First-principles data

HSE06 hybrid DFT predicts that Zn3Sb2O3F6 (I-43m) has a calculated least direct gap of 4.45 eV, a density of 3.48 g/cm³ and an energy above competing phases of 85 meV/atom.

r2SCAN meta-GGA gives W4V (I4/mmm, no. 139) a volume of 15.3 Å³ per atom.

DFT (PBEsol) gives Cs2SiTe3 (C2/m, no. 12) a volume of 43.5 Å³ per atom.

HSEsol predicts that Bi8Ba8AtCl39 (P2, no. 3) has a magnetic moment of 0.00 μB per atom.

r2SCAN+rVV10 gives CaNaHO (Pm, no. 6) a magnetic moment of 0.00 μB per atom.

HSE06 hybrid DFT gives TiZnO3 (Fddd, no. 70) a magnetic moment of 0.00 μB per atom.

As measured, AlP (F-43m) has a smallest direct gap of 3.55 eV (300 K). HSE06 hybrid DFT predicts that wurtzite AlP (P63mc) has a calculated least direct gap of 3.24 eV.

r2SCAN meta-GGA gives Os3Y5 (P4/ncc, no. 130) a magnetic moment of 0.00 μB per atom.

r2SCAN meta-GGA predicts that Al4Be2Rh8CsTe2 (P4/mmm, no. 123) has a surface energy of the lowest termination of the easiest face of 0.25 J/m² and a work function of the lowest termination of the easiest face of 0.98 eV.

r2SCAN+U+rVV10 gives Mn13As12O38H14 (P-1, no. 2) a density of 3.63 g/cm³ and an energy above competing phases of 2 meV/atom.

HSE06 hybrid DFT gives Li8Te2SeS (I4/mmm) a calculated band gap of 3.10 eV.

r2SCAN meta-GGA gives a (211)-oriented MoTa surface (Pm-3m, no. 221) a work function of 3.97 eV.

DFT (PBEsol) predicts that Fe3NiSi4 (R3) has a largest atomic moment of 0.63 μB, a magnetisation of 0.27 T, a size of the spin polarisation at Fermi level of 59 % and a lead of parallel spins over the best other order of 23 meV per magnetic atom.

r2SCAN+rVV10 predicts that WCuCs3S5 (Pnma, no. 62) has a volume of 33.4 Å³ per atom.

r2SCAN meta-GGA gives Ga7MnZnAg7O8S8 (P1, no. 1) a formation energy of -1.07 eV per atom.

r2SCAN+rVV10 predicts that Sc2CI (P63/mmc, no. 194) has a shear modulus of 64 GPa and a Young's modulus of 154 GPa.